Mn3Al (No. 225) by DFT-LDA (remark: not the ground state; doubtful) → mean density of states in a window of roughly ±0.2 eV centred on EF 1.281 states/eV per atom, mean Fermi velocity ⟨vF⟩ 1.504 10⁵ m/s, largest single-site spin moment (m_max) 1.851 Bohr magnetons
NiAs-type VP (11-20), 11.0 Å thick layer by DFT-LDA → mean density of states in a window of roughly ±0.2 eV centred on EF 0.901 states/eV per atom
YbBiSb (Amm2) by GGA-PBE (remark: doubtful) → mean density of states in a window of roughly ±0.2 eV centred on EF 0.745 states/eV per atom
Ti2AuCu (P4mm) by PW91 → mean density of states in a window of roughly ±0.2 eV centred on EF 0.555 states/eV per atom, mean Fermi velocity ⟨vF⟩ 3.928 10⁵ m/s
Ni3Fe (100) (No. 59), 4.0 Å thick layer by GGA-PBEsol → mean density of states in a window of roughly ±0.2 eV centred on EF 1.270 states/eV per atom, near-EF spin polarization -69.10 %, largest single-site spin moment (m_max) 2.864 Bohr magnetons
Ta2CrSi6 (001) (No. 21), 6.5 Å thick layer by GGA-PBE (remark: doubtful) → mean density of states in a window of roughly ±0.2 eV centred on EF 0.878 states/eV per atom
TiNb2N3 (010) (No. 63), 15.3 Å thick layer by GGA-PBEsol → mean density of states in a window of roughly ±0.2 eV centred on EF 0.410 states/eV per atom
Pt (111), 11.4 Å thick layer by GGA-PBEsol → mean density of states in a window of roughly ±0.2 eV centred on EF 1.997 states/eV per atom